Calculated properties

| compound | case | functional | remark | effective coordination number of Y | mean bond length of Y [Å] | effective coordination number of Hf | mean bond length of Hf [Å] | effective coordination number of Zr | mean bond length of Zr [Å] |
|---|---|---|---|---|---|---|---|---|---|
| tetragonal (P42/nmc) Hf0.5Zr0.5O2 with Y on 6.25% of the cation sites and compensating vacancies on 1.56% of the O sites | clamped to the polar phase's (111) plane at -1% biaxial strain, in its own lowest orientation, one quasi-random Hf15Zr15Y2O63 cell | r2SCAN+rVV10 | the tetragonal cell is distorted, and is tetragonal only on average | 7.6 | 2.309 | 6.6 | 2.130 | 6.8 | 2.153 |